crystal & symmetry & system & functional & volume [Å³/atom] \\
\hline
Nb1 S2 Se2 W1 & No. 187 & - & HSE06+D3(BJ) & 18.5 \\
Mo4 Ta1 & No. 87 & +2.4% biaxial strain in the (001) plane & HSE06 & 16.4 \\
ordered In0.5Al0.5Sb & No. 160 & -0.75% biaxial strain in the (0001) plane & LDA & 31.0 \\
As1 Nb1 Os1 & No. 216 & - & revTPSS & 17.8 \\
Ga1 Mo1 W1 & No. 107 & - & HSE06 & 15.3 \\
GeSiCSn & Cc & at 2.5 GPa & PBEsol & 17.3 \\
Pd2 Tl3 & No. 164 & - & HSE06 & 22.3 \\
P1 Pd1 Y1 & No. 194 & +3% biaxial strain in the (0001) plane & PET-OMat-S (machine-learned potential) & 19.6 \\